{"compound": "tetragonal Mn5Te4", "space_group": "I4/m", "system": "spin-restricted", "method": "r2SCAN meta-GGA", "density of states within about 0.2 eV of the Fermi level [states/eV per atom]": 1.493, "energy relative to the ferromagnetic start [meV per Mn atom]": 1289}
{"compound": "rhombohedral MgMn2PbO6", "space_group": "R3", "method": "r2SCAN meta-GGA", "density of states within about 0.2 eV of the Fermi level [states/eV per atom]": 0.202, "spin polarisation near the Fermi level [%]": 95.20, "largest spin moment on one atom [μB]": 3.196}
{"compound": "AuZn5", "space_group": "P-62m", "method": "MS1", "density of states within about 0.2 eV of the Fermi level [states/eV per atom]": 0.159}
{"compound": "tetragonal Nb3Ru4Pt", "space_group": "I4/mmm", "method": "r2SCAN meta-GGA", "density of states within about 0.2 eV of the Fermi level [states/eV per atom]": 0.621}
{"compound": "TiNbCo6", "space_group": "Fm-3m", "method": "HSE06 hybrid DFT", "density of states within about 0.2 eV of the Fermi level [states/eV per atom]": 0.217}
{"compound": "orthorhombic LaNi4Co", "space_group": "Cmmm", "method": "DFT (PBEsol)", "density of states within about 0.2 eV of the Fermi level [states/eV per atom]": 1.186, "spin polarisation near the Fermi level [%]": -60.03, "largest spin moment on one atom [μB]": 1.333}
{"compound": "monoclinic NiTa2Se6", "space_group": "C2/m", "method": "DFT-LDA", "density of states within about 0.2 eV of the Fermi level [states/eV per atom]": 0.226}
{"compound": "monoclinic HfZr3Ni2Ge2Si2", "space_group": "Cm", "system": "pressure: 2.5 GPa", "method": "r2SCAN+rVV10", "density of states within about 0.2 eV of the Fermi level [states/eV per atom]": 0.539}
{"compound": "hexagonal RhAl3", "space_group": "P63/mmc", "method": "OFR2", "density of states within about 0.2 eV of the Fermi level [states/eV per atom]": 0.193}
{"compound": "orthorhombic HfTi2C4", "space_group": "Immm", "method": "DFT (PBEsol)", "density of states within about 0.2 eV of the Fermi level [states/eV per atom]": 0.286, "shear modulus (Hill average) [GPa]": 134.4, "Young's modulus (Hill average) [GPa]": 345.1, "Poisson's ratio (Hill average)": 0.284, "longitudinal speed of sound in a polycrystal [km/s]": 7.347, "transverse speed of sound in a polycrystal [km/s]": 4.037}
{"compound": "orthorhombic BaSrCuP2", "space_group": "Cmc21", "method": "DFT (PBEsol)", "density of states within about 0.2 eV of the Fermi level [states/eV per atom]": 0.610}
{"compound": "monoclinic CoTi2Si2", "space_group": "C2/m", "method": "r2SCAN+rVV10", "density of states within about 0.2 eV of the Fermi level [states/eV per atom]": 0.722}